Relaxed structures from a DFT study of these cases:
- an O vacancy with added 2 H near the interface of Al2O3 on Ge(001)
- an O vacancy near the interface of Al2O3 on Ge(001)

They can include metastable forms and reference structures, such as a clean host or a free molecule. Learned potentials proposed many of the starting structures, and made any amorphous part.

A periodic cell (Al52Ge96H6O89), relaxed in r2SCAN:
243
Lattice="11.3521 0 0 0 11.3521 0 0.9681 0.4424 29.8057" pbc="T T T"
O 8.514 8.743 0.072
Ge 5.023 10.568 0.421
Ge 2.057 1.948 0.504
Ge 4.398 4.223 0.471
Ge 7.477 1.413 0.698
Ge 10.584 4.876 0.729
Ge 1.067 6.534 0.814
Ge 7.455 7.44 0.839
Ge 9.873 9.704 0.878
Ge 3.35 0.315 1.882
Ge 5.973 2.933 1.91
Ge 0.288 3.023 1.899
Ge 3.076 5.733 1.943
Ge 5.826 8.797 1.979
Ge 8.845 5.85 2.103
Ge 0.234 8.466 2.07
Ge 8.767 0.055 2.193
Ge 1.749 10.117 3.209
Ge 4.46 7.248 3.325
Ge 10.28 1.547 3.377
Ge 1.755 4.297 3.445
Ge 7.333 4.406 3.366
Ge 4.631 1.597 3.49
Ge 7.33 9.996 3.541
Ge 10.183 7.228 3.622
Ge 0.358 0.129 4.762
Ge 8.798 2.968 4.771
Ge 5.926 5.85 4.773
Ge 3.076 8.678 4.751
Ge 5.978 0.132 4.899
Ge 3.157 2.947 4.892
Ge 0.315 5.74 4.857
Ge 8.765 8.646 4.969
Ge 10.217 4.351 6.238
Ge 1.694 7.238 6.23
Ge 4.511 10.051 6.222
Ge 10.249 10.105 6.246
Ge 1.73 1.512 6.26
Ge 7.414 1.563 6.267
Ge 4.551 4.427 6.251
Ge 7.335 7.201 6.29
Ge 0.288 2.941 7.646
Ge 8.798 5.777 7.642
Ge 8.836 0.155 7.686
Ge 5.97 2.989 7.659
Ge 3.125 5.835 7.666
Ge 0.27 8.639 7.658
Ge 5.923 8.656 7.66
Ge 3.138 11.455 7.666
Ge 4.552 1.537 9.079
Ge 10.243 1.57 9.106
Ge 1.711 4.365 9.07
Ge 7.395 4.393 9.073
Ge 10.201 7.193 9.079
Ge 4.524 7.258 9.09
Ge 1.702 10.059 9.052
Ge 7.369 10.069 9.071
Ge 5.972 5.832 10.445
Ge 5.991 0.158 10.524
Ge 3.113 2.926 10.507
Ge 8.808 2.995 10.491
Ge 11.639 5.77 10.5
Ge 8.76 8.611 10.48
Ge 3.09 8.668 10.486
Ge 11.69 11.498 10.468
Ge 4.58 4.397 11.822
Ge 10.226 10.073 11.781
Ge 7.427 1.607 11.941
Ge 1.691 7.234 11.892
Ge 4.492 10.101 11.893
Ge 1.704 1.513 11.996
Ge 10.236 4.342 11.956
Ge 7.333 7.202 11.951
Ge 3.118 5.745 13.212
Ge 11.586 8.689 13.236
Ge 8.931 11.507 13.237
Ge 5.976 3.063 13.324
Ge 8.798 5.769 13.349
Ge 5.841 8.646 13.303
Ge 11.561 2.85 13.439
Ge 3.161 11.474 13.443
Ge 7.303 10.215 14.469
Ge 1.787 4.289 14.653
Ge 10.13 7.347 14.684
Ge 4.534 1.736 14.789
Ge 4.48 7.107 14.75
Ge 1.571 10.04 14.762
Ge 7.534 4.29 14.899
Ge 10.376 1.225 14.986
Ge 6.463 0.685 15.831
Ge 11.701 5.88 15.787
Ge 2.713 8.284 16.024
Ge 8.527 8.794 15.958
Ge 8.44 2.236 16.121
Ge 6.356 6.15 16.081
Ge 3.676 3.641 16.165
Ge 0.865 11.564 16.588
O 7.246 7.669 16.688
O 1.42 7.053 16.834
H 2.141 1.762 17.037
H 10.995 5.172 16.968
H 6.193 11.394 17.176
O 9.027 9.713 17.343
O 3.448 9.101 17.364
O 2.613 2.562 17.464
O 6.079 3.148 17.645
O 6.096 6.014 17.902
O 8.731 2.327 17.976
O 11.772 10.604 18.004
O 6.188 9.49 18.541
Al 5.662 4.487 18.632
Al 1.08 6.688 18.589
Al 6.622 7.684 18.582
H 5.064 1.148 18.726
Al 4.439 9.13 18.73
Al 1.714 3.264 18.787
O 1.893 5.079 18.793
Al 7.084 2.358 18.858
Al 8.777 9.465 19.031
O 11.353 3.102 19.069
O 5.882 1.042 19.222
O 10.793 6.178 19.335
O 8.219 7.763 19.353
O 1.509 8.147 19.388
Al 11.945 9.632 19.42
Al 9.82 2.192 19.559
O 4.959 7.681 19.589
O 4.472 4.7 19.853
O 10.307 9.08 19.857
O 4.258 10.434 19.895
O 6.812 3.871 19.987
O 7.924 10.603 20.036
Al 6.133 10.772 19.987
O 8.09 1.795 20.226
Al 11.062 4.593 20.165
O 2.527 3.042 20.325
Al 2.803 4.916 20.392
Al 9.845 7.403 20.356
O 10.258 0.735 20.605
O 9.635 3.739 20.689
O 1.371 10.68 20.741
O 3.035 6.488 21.213
Al 3.082 10.495 21.183
Al 5.642 4.414 21.295
O 1.051 4.974 21.252
Al 4.543 7.507 21.322
Al 8.466 0.331 21.379
Al 8.145 3.159 21.434
Al 11.608 0.426 21.674
O 5.672 6.135 21.702
O 8.779 6.927 21.788
O 11.161 7.33 21.755
O 6.269 11.363 21.814
Al 1.414 6.601 21.943
Al 2.717 2.382 21.964
O 3.524 8.986 22.041
O 3.455 0.67 22.062
O 4.54 3.299 22.125
O 6.278 8.497 22.069
Al 7.091 6.955 22.306
O 0.962 1.885 22.351
O 7.181 4.225 22.437
O 8.575 1.747 22.517
O 8.509 10.353 22.708
Al 4.993 0.588 22.976
Al 10.013 7.073 23.083
Al 6.784 9.84 23.106
O 11.272 10.881 23.175
O 2.567 3.231 23.573
O 1.703 6.676 23.611
Al 3.876 9.083 23.794
O 5.151 10.384 23.832
Al 4.292 3.432 23.893
O 7.43 6.436 23.971
Al 9.765 10.25 24.014
Al 0.867 2.671 24.093
Al 8.813 1.852 24.224
Al 7.107 4.582 24.186
O 10.361 5.761 24.246
O 9.982 8.44 24.183
O 4.886 1.788 24.277
O 10.265 2.871 24.406
O 4.47 7.593 24.359
O 5.293 4.777 24.559
O 2.595 10.017 24.648
Al 1.046 10.906 24.587
O 7.363 2.771 24.651
Al 12.107 5.904 24.747
O 7.145 9.103 24.836
O 9.019 11.607 24.985
O 1.297 1.221 25.09
O 0.827 4.218 25.204
Al 9.927 4.367 25.411
Al 7.655 7.463 25.397
Al 4.891 6.352 25.455
O 11.191 10.055 25.584
O 8.152 4.717 25.737
Al 5.185 1.444 26.04
Al 10.713 8.243 25.96
O 12.005 6.965 26.155
O 6.587 11.717 26.181
Al 6.438 9.963 26.283
O 3.723 0.572 26.447
Al 7.293 3.238 26.409
O 9.051 7.63 26.435
Al 3.245 10.14 26.383
O 6.338 6.882 26.472
O 2.755 3.093 26.646
O 3.757 5.874 26.718
Al 8.394 11.689 26.743
Al 2.132 1.433 26.803
O 5.618 2.968 26.816
O 4.884 9.584 26.932
O 8.472 2.141 27.026
Al 0.903 3.821 26.985
O 2.762 8.488 26.953
O 10.439 4.021 27.067
O 1.694 10.949 27.228
Al 2.135 6.82 27.28
O 7.933 9.956 27.323
O 11.943 2.156 27.53
Al 11.266 10.564 27.455
Al 3.47 4.334 27.61
O 9.993 11.739 27.567
O 10.724 8.897 27.669
Al 10.139 2.26 27.809
O 1.774 5.075 27.871
Al 8.991 8.664 27.979
Al 6.401 6.808 28.283
Al 3.873 8.588 28.438
O 6.236 5.162 28.848
O 7.998 7.446 28.905
H 5.557 10.518 28.873
O 2.634 1.342 28.954
O 2.534 7.322 28.972
Al 2.134 11.025 29.005
O 5.245 7.769 29.062
H 10.967 5.065 29.16
O 11.769 10.795 29.31
O 3.955 3.76 29.352
O 3.305 9.908 29.441
O 9.65 2.576 29.483
O 7.327 0.737 29.66

A periodic cell (Al52Ge96H6O89, charge -1, net moment 1 μB), relaxed in r2SCAN:
243
Lattice="11.3521 0 0 0 11.3521 0 0.9681 0.4424 29.8057" pbc="T T T"
O 8.526 8.767 0.07
Ge 4.418 4.248 0.445
Ge 5.048 10.586 0.421
Ge 2.107 1.997 0.485
Ge 7.484 1.426 0.699
Ge 10.591 4.879 0.741
Ge 1.069 6.544 0.815
Ge 7.467 7.461 0.844
Ge 9.886 9.724 0.886
Ge 3.339 0.311 1.849
Ge 5.964 2.937 1.903
Ge 0.295 3.005 1.873
Ge 3.083 5.734 1.937
Ge 5.828 8.805 1.982
Ge 8.839 5.848 2.099
Ge 0.236 8.472 2.081
Ge 8.77 0.067 2.202
Ge 1.761 10.116 3.22
Ge 4.461 7.248 3.328
Ge 10.29 1.556 3.383
Ge 1.748 4.29 3.431
Ge 7.329 4.403 3.362
Ge 4.619 1.587 3.473
Ge 7.33 10.002 3.545
Ge 10.177 7.228 3.621
Ge 0.352 0.116 4.763
Ge 8.782 2.955 4.766
Ge 5.917 5.838 4.772
Ge 3.059 8.653 4.755
Ge 5.963 0.128 4.898
Ge 3.147 2.938 4.88
Ge 0.307 5.733 4.853
Ge 8.76 8.644 4.972
Ge 10.204 4.34 6.233
Ge 4.54 4.412 6.249
Ge 1.689 7.22 6.24
Ge 4.499 10.035 6.219
Ge 1.725 1.504 6.261
Ge 7.403 1.557 6.269
Ge 7.326 7.192 6.289
Ge 10.244 10.098 6.252
Ge 0.274 2.929 7.647
Ge 8.784 5.761 7.645
Ge 8.817 0.137 7.684
Ge 5.948 2.97 7.657
Ge 3.106 5.804 7.665
Ge 0.255 8.619 7.655
Ge 5.908 8.641 7.663
Ge 3.128 11.44 7.67
Ge 4.542 1.521 9.09
Ge 10.226 1.552 9.104
Ge 1.699 4.346 9.081
Ge 7.372 4.376 9.072
Ge 4.506 7.233 9.086
Ge 10.189 7.176 9.084
Ge 1.685 10.041 9.051
Ge 7.355 10.055 9.077
Ge 3.09 2.897 10.512
Ge 8.79 2.977 10.488
Ge 11.618 5.745 10.504
Ge 5.947 5.809 10.45
Ge 3.071 8.644 10.484
Ge 8.735 8.583 10.477
Ge 5.973 11.486 10.533
Ge 11.674 11.483 10.471
Ge 4.557 4.37 11.83
Ge 10.21 10.045 11.772
Ge 7.412 1.593 11.948
Ge 1.678 7.202 11.896
Ge 4.467 10.077 11.895
Ge 1.686 1.493 12.011
Ge 10.211 4.322 11.961
Ge 7.31 7.182 11.954
Ge 3.083 5.7 13.23
Ge 11.551 8.645 13.231
Ge 8.897 11.457 13.232
Ge 5.948 3.032 13.336
Ge 8.77 5.746 13.348
Ge 5.807 8.616 13.3
Ge 11.564 2.857 13.444
Ge 3.163 11.473 13.449
Ge 7.262 10.185 14.474
Ge 1.785 4.253 14.716
Ge 4.463 7.068 14.747
Ge 10.103 7.313 14.692
Ge 1.615 9.951 14.717
Ge 4.502 1.738 14.826
Ge 10.275 1.283 14.946
Ge 7.498 4.285 14.901
Ge 6.423 0.653 15.835
Ge 11.67 5.848 15.798
Ge 2.718 8.229 16.036
Ge 8.497 8.766 15.95
Ge 8.364 2.244 16.136
Ge 6.316 6.126 16.096
Ge 3.643 3.58 16.301
Ge 0.609 11.401 16.387
H 1.618 1.187 16.579
O 7.218 7.655 16.696
O 1.389 7.044 16.834
H 10.956 5.168 16.989
H 6.164 11.36 17.181
O 9.024 9.699 17.322
O 3.449 9.087 17.354
O 2.745 2.607 17.544
O 6.09 3.161 17.642
O 6.074 6.014 17.921
O 8.724 2.329 17.974
O 11.736 10.73 18
O 6.185 9.498 18.543
Al 5.624 4.483 18.633
Al 1.062 6.715 18.593
Al 6.607 7.684 18.583
H 5.045 1.183 18.731
Al 4.432 9.144 18.725
Al 1.756 3.239 18.759
O 1.844 5.104 18.828
Al 7.079 2.374 18.866
Al 8.752 9.479 19.014
O 11.373 3.097 19.057
O 5.867 1.064 19.219
O 10.783 6.206 19.341
O 1.484 8.209 19.334
O 8.206 7.779 19.352
Al 11.92 9.693 19.38
Al 9.833 2.21 19.549
O 4.947 7.697 19.591
O 10.292 9.111 19.831
O 4.452 4.719 19.869
O 4.252 10.449 19.888
O 6.794 3.883 19.989
O 7.916 10.629 20.022
Al 6.124 10.794 19.981
Al 11.091 4.6 20.134
O 8.093 1.818 20.223
O 2.501 3.077 20.358
Al 2.773 4.931 20.399
Al 9.843 7.432 20.352
O 10.255 0.752 20.607
O 9.644 3.76 20.661
O 1.361 10.712 20.721
O 3.011 6.519 21.204
Al 3.071 10.518 21.171
Al 5.634 4.435 21.297
O 1.023 5.001 21.283
Al 4.526 7.525 21.322
Al 8.465 0.357 21.37
Al 8.155 3.191 21.422
Al 11.606 0.451 21.673
O 5.659 6.158 21.709
O 8.777 6.959 21.785
O 11.16 7.383 21.753
O 6.268 11.387 21.806
Al 2.712 2.401 21.972
Al 1.398 6.626 21.952
O 3.515 9.013 22.037
O 3.45 0.687 22.059
O 4.556 3.305 22.135
O 6.278 8.523 22.061
Al 7.087 6.978 22.3
O 0.96 1.901 22.365
O 7.196 4.264 22.428
O 8.577 1.775 22.511
O 8.509 10.38 22.7
Al 4.992 0.614 22.967
Al 10.01 7.108 23.077
Al 6.783 9.865 23.098
O 11.276 10.903 23.174
O 2.571 3.256 23.576
O 1.702 6.715 23.616
Al 3.873 9.114 23.79
O 5.152 10.41 23.822
Al 4.297 3.451 23.898
O 7.431 6.467 23.966
Al 9.765 10.28 24.009
Al 0.868 2.697 24.096
Al 8.813 1.88 24.217
Al 7.111 4.612 24.178
O 10.36 5.794 24.238
O 9.977 8.471 24.183
O 4.889 1.806 24.277
O 4.473 7.621 24.341
O 10.266 2.898 24.399
O 7.366 2.801 24.641
O 5.297 4.804 24.553
O 2.597 10.05 24.648
Al 1.048 10.938 24.591
Al 12.103 5.938 24.744
O 7.149 9.132 24.828
O 9.022 11.636 24.979
O 1.297 1.252 25.097
O 0.818 4.251 25.196
Al 9.931 4.395 25.402
Al 4.896 6.386 25.443
Al 7.662 7.493 25.393
O 11.195 10.085 25.584
O 8.157 4.746 25.727
Al 5.193 1.467 26.038
Al 10.711 8.28 25.96
O 11.999 7.001 26.15
O 6.595 0.391 26.175
Al 6.444 9.989 26.278
O 3.728 0.603 26.446
Al 7.3 3.268 26.401
O 9.054 7.662 26.435
Al 3.248 10.174 26.386
O 6.343 6.91 26.462
O 2.752 3.131 26.629
O 3.751 5.915 26.697
Al 8.401 11.717 26.742
Al 2.142 1.469 26.82
O 5.629 2.992 26.802
O 2.758 8.521 26.947
O 4.887 9.606 26.914
O 8.479 2.169 27.016
Al 0.899 3.853 26.979
O 10.436 4.05 27.059
O 1.699 10.984 27.232
Al 2.127 6.858 27.274
O 7.941 9.984 27.315
O 11.945 2.192 27.533
Al 11.276 10.594 27.463
O 10 0.416 27.563
Al 3.459 4.381 27.589
O 10.73 8.928 27.669
Al 10.142 2.289 27.81
O 1.766 5.115 27.85
Al 8.998 8.697 27.985
Al 6.415 6.833 28.276
Al 3.868 8.609 28.434
O 6.296 5.189 28.844
O 2.651 1.387 28.93
O 8 7.485 28.902
H 5.594 10.507 28.879
O 2.523 7.355 28.969
O 5.235 7.775 29.041
Al 2.146 11.071 29.013
H 10.979 5.09 29.165
O 3.981 3.827 29.289
O 11.779 10.826 29.316
O 3.315 9.942 29.423
O 9.652 2.599 29.481
O 7.358 0.742 29.638

A periodic cell (Al52Ge96H6O89, charge -1, net moment 1 μB), relaxed in r2SCAN:
243
Lattice="11.3521 0 0 0 11.3521 0 0.9681 0.4424 29.8057" pbc="T T T"
O 8.534 8.766 0.068
Ge 5.05 10.602 0.413
Ge 2.094 1.997 0.491
Ge 4.414 4.249 0.457
Ge 7.492 1.437 0.69
Ge 10.589 4.896 0.732
Ge 1.071 6.555 0.809
Ge 7.469 7.471 0.851
Ge 9.889 9.729 0.886
Ge 3.349 0.331 1.851
Ge 5.974 2.949 1.901
Ge 0.293 3.028 1.873
Ge 3.082 5.75 1.935
Ge 5.829 8.824 1.976
Ge 8.846 5.864 2.102
Ge 0.243 8.485 2.078
Ge 8.774 0.079 2.195
Ge 1.763 10.139 3.212
Ge 4.462 7.271 3.321
Ge 10.287 1.576 3.375
Ge 1.748 4.312 3.431
Ge 7.332 4.423 3.361
Ge 4.626 1.607 3.474
Ge 7.33 10.022 3.541
Ge 10.183 7.246 3.621
Ge 3.065 8.682 4.749
Ge 0.357 0.148 4.753
Ge 8.787 2.979 4.764
Ge 5.922 5.865 4.764
Ge 5.969 0.151 4.898
Ge 3.15 2.958 4.875
Ge 0.312 5.756 4.856
Ge 8.764 8.667 4.966
Ge 4.542 4.439 6.234
Ge 10.205 4.367 6.233
Ge 1.692 7.253 6.235
Ge 4.502 10.064 6.219
Ge 10.249 10.132 6.237
Ge 1.721 1.534 6.259
Ge 7.406 1.584 6.267
Ge 7.329 7.221 6.285
Ge 5.946 3.002 7.647
Ge 3.111 5.829 7.65
Ge 8.789 5.797 7.641
Ge 0.259 8.66 7.645
Ge 3.126 0.119 7.665
Ge 8.826 0.167 7.675
Ge 0.277 2.963 7.651
Ge 5.915 8.673 7.661
Ge 4.533 1.56 9.079
Ge 10.231 1.58 9.102
Ge 1.699 4.394 9.08
Ge 7.371 4.409 9.058
Ge 10.192 7.227 9.071
Ge 4.51 7.252 9.069
Ge 1.688 10.074 9.054
Ge 7.367 10.09 9.072
Ge 5.958 5.847 10.446
Ge 5.972 0.174 10.508
Ge 11.675 0.162 10.478
Ge 3.081 2.934 10.509
Ge 8.779 3.008 10.47
Ge 11.625 5.815 10.494
Ge 3.072 8.65 10.466
Ge 8.749 8.627 10.48
Ge 4.55 4.416 11.822
Ge 4.484 10.076 11.847
Ge 10.211 10.089 11.793
Ge 7.393 1.629 11.929
Ge 10.201 4.385 11.91
Ge 1.666 7.269 11.927
Ge 1.684 1.539 12.014
Ge 7.318 7.224 11.955
Ge 8.909 0.196 13.22
Ge 3.144 5.804 13.24
Ge 5.976 3.118 13.322
Ge 8.775 5.784 13.341
Ge 5.825 8.659 13.306
Ge 11.599 8.76 13.297
Ge 11.481 2.895 13.402
Ge 3.144 11.41 13.384
Ge 7.319 10.211 14.464
Ge 1.681 4.414 14.596
Ge 4.636 1.592 14.658
Ge 10.116 7.364 14.679
Ge 4.44 7.183 14.81
Ge 7.533 4.31 14.926
Ge 1.538 10.164 14.866
Ge 10.385 1.221 14.964
H 1.702 1.563 15.417
Ge 2.782 2.612 15.816
Ge 6.496 0.648 15.857
Ge 11.623 5.911 15.869
Ge 8.526 8.791 15.969
Ge 8.449 2.239 16.111
Ge 6.333 6.169 16.083
Ge 2.61 8.312 16.095
O 7.238 7.665 16.699
O 1.31 7.071 16.948
Ge 0.756 11.478 16.931
H 10.923 5.121 16.991
H 6.088 11.363 17.167
O 9.012 9.714 17.363
O 3.347 8.991 17.509
O 2.784 2.587 17.576
O 6.076 3.21 17.629
O 6.016 6.036 17.899
O 8.733 2.338 17.972
O 11.922 10.101 18.023
O 6.161 9.496 18.532
Al 6.587 7.684 18.593
H 5.041 1.213 18.717
Al 5.662 4.502 18.666
Al 1.033 6.622 18.675
Al 7.081 2.388 18.835
Al 1.761 3.225 18.772
O 1.891 5.062 18.815
Al 4.433 9.126 18.779
Al 8.757 9.447 19.047
O 11.376 3.088 19.079
O 5.868 1.074 19.192
O 10.718 6.132 19.331
O 8.18 7.748 19.358
Al 9.827 2.193 19.551
O 4.974 7.691 19.643
Al 11.942 9.453 19.608
O 1.454 7.92 19.755
O 4.469 4.681 19.882
O 10.25 9.042 19.916
O 4.253 10.451 19.917
O 6.824 3.884 19.995
O 7.902 10.604 20.029
Al 6.116 10.81 19.973
O 8.082 1.796 20.215
Al 11.073 4.566 20.17
O 2.509 3.049 20.366
Al 2.793 4.907 20.425
Al 9.775 7.352 20.37
O 10.26 0.721 20.588
O 9.646 3.716 20.697
O 1.361 10.632 20.796
O 1.038 5.045 21.236
Al 3.088 10.497 21.214
Al 5.641 4.398 21.314
O 3.094 6.436 21.292
Al 8.442 0.332 21.375
Al 8.149 3.154 21.432
Al 4.552 7.486 21.371
Al 11.595 0.43 21.683
O 5.681 6.113 21.729
O 11.075 7.344 21.737
Al 1.399 6.746 21.807
O 8.734 6.889 21.805
O 6.27 11.386 21.804
Al 2.721 2.376 21.978
O 3.452 0.668 22.085
O 4.568 3.258 22.144
O 6.263 8.486 22.102
O 3.517 8.981 22.053
Al 7.072 6.945 22.341
O 0.96 1.882 22.36
O 7.189 4.209 22.45
O 8.587 1.741 22.515
O 8.496 10.355 22.708
Al 5.002 0.604 22.981
Al 9.99 7.077 23.085
Al 6.779 9.835 23.119
O 11.26 10.891 23.185
O 1.599 6.817 23.517
O 2.575 3.236 23.572
Al 3.868 9.087 23.806
O 5.152 10.39 23.825
Al 4.298 3.426 23.907
O 7.416 6.435 24
Al 9.755 10.254 24.015
Al 0.871 2.686 24.093
Al 8.826 1.857 24.223
Al 7.111 4.576 24.195
O 10.347 5.772 24.242
O 9.956 8.447 24.19
O 4.895 1.787 24.296
O 10.275 2.881 24.404
O 4.465 7.59 24.352
O 5.297 4.775 24.568
Al 1.045 10.922 24.594
O 7.376 2.768 24.658
Al 12.115 5.949 24.675
O 2.6 10.042 24.652
O 7.15 9.11 24.846
O 9.025 11.613 24.987
O 1.303 1.238 25.091
O 0.841 4.261 25.167
Al 9.935 4.388 25.399
Al 7.671 7.471 25.412
Al 4.911 6.363 25.455
O 11.199 10.058 25.585
O 8.159 4.72 25.739
Al 10.723 8.252 25.956
Al 5.205 1.45 26.055
O 12.021 6.98 26.117
O 6.604 11.723 26.192
Al 6.454 9.971 26.297
Al 7.314 3.243 26.416
O 9.066 7.635 26.45
Al 3.251 10.166 26.389
O 3.735 0.592 26.458
O 6.348 6.898 26.48
O 2.767 3.124 26.618
O 3.761 5.903 26.707
Al 2.148 1.462 26.811
O 5.645 2.971 26.824
Al 8.414 11.699 26.752
O 2.763 8.512 26.943
O 4.891 9.594 26.92
O 8.496 2.149 27.027
Al 0.909 3.855 26.953
O 10.45 4.043 27.048
O 1.703 10.977 27.229
Al 2.132 6.846 27.262
O 7.957 9.965 27.325
O 11.958 2.192 27.516
Al 11.286 10.57 27.462
Al 3.46 4.37 27.597
O 10.018 11.752 27.563
O 10.748 8.9 27.67
Al 10.161 2.279 27.805
O 1.77 5.104 27.849
Al 9.015 8.676 27.992
Al 6.418 6.828 28.291
Al 3.873 8.601 28.431
O 2.648 1.384 28.937
O 6.288 5.184 28.854
O 8.007 7.475 28.915
H 5.584 10.531 28.872
O 2.529 7.346 28.96
Al 2.151 11.066 29.01
O 5.241 7.776 29.053
H 10.976 5.107 29.156
O 3.975 3.818 29.304
O 11.787 10.815 29.312
O 3.32 9.936 29.418
O 9.671 2.599 29.476
O 7.361 0.756 29.631
